DFT results

DFT (r2SCAN) run on BaGe6N8 (Imm2, no. 44), at a temperature of 600 K finished: phonon frequency at which cumulative κ_lat reaches 50% of the total = 65 cm⁻¹, phonon frequency at which cumulative κ_lat reaches 90% of the total = 233 cm⁻¹
HSE06 + SOC run on CdSiN2 (I-42d), electrons finished: 900 K Seebeck coefficient when doped to 1e+18 carriers per cubic centimeter = -498 μV/K, 900 K Seebeck coefficient when doped to 1e+19 carriers per cubic centimeter = -302 μV/K, 900 K Seebeck coefficient when doped to 1e+20 carriers per cubic centimeter = -129 μV/K
r2SCAN and HSE06 run on La15GdO24 (C2, no. 5) finished: maximum longitudinal piezoelectric stress coefficient = 0.07 C m⁻², longitudinal d_max = 0.4 pC/N, highest shear-mode piezoelectric charge coefficient = 0.7 pC/N, absolute value of the hydrostatic piezoelectric charge coefficient = 0.5 pC/N, maximum longitudinal piezoelectric voltage coefficient g33* = 2.7 mV m/N, highest thickness coupling coefficient k_t² = 0.0 %
r2SCAN+rVV10 run on ordered W0.5Mo0.5Se2 (P-3m1, no. 164) finished: phonon free energy at 50 K = 36 meV atom⁻¹, phonon free energy at 100 K = 34 meV atom⁻¹, phonon free energy at 200 K = 18 meV atom⁻¹, phonon free energy at 298 K = -8 meV atom⁻¹, phonon free energy at 600 K = -129 meV atom⁻¹, phonon free energy at 1000 K = -349 meV atom⁻¹